First-principles data

Cs4Cu2SbBi (Amm2), Zn substituting for Cu, 1 in 8
functional: PBEsol
substitution energy: 0.17 eV

CrWN2 (Cm), Mo substituting for W, 1 in 8
functional: r²SCAN
remark: doubtful: it includes the strain energy of another functional's geometry
substitution energy: -0.34 eV

Al<sub>4</sub>CoRu<sub>3</sub> (P4/mmm), point defect Ga<sub>Co</sub>, 1 of 4 replaced
functional: MS0
remark: doubtful: it includes the strain energy of another functional's geometry
substitution energy: 0.73 eV

Ta<sub>3</sub>Si (P1), point defect Sc<sub>Ta</sub> (4-fold site), 1 of 24 replaced
functional: PET-OMat-S (machine-learned potential)
substitution energy: 0.19 eV

Pd (Fm-3m), Si substituting for Pd, 1 in 27
functional: r²SCAN
substitution energy: -1.96 eV

Ag<sub>3</sub>TeSe<sub>3</sub>Br (R3m), point defect Sb<sub>Se</sub>, 1 of 12 replaced
functional: r²SCAN
substitution energy: 0.96 eV

AlGa<sub>2</sub>CuSr (I-4m2), point defect Ni<sub>Cu</sub>, 1 of 5 replaced
functional: PET-OMat-S (machine-learned potential)
substitution energy: -0.18 eV

AlCd<sub>2</sub>AgTe<sub>4</sub> (I-42m), point defect P<sub>Te</sub>, 1 of 16 replaced
functional: r²SCAN
substitution energy: 1.44 eV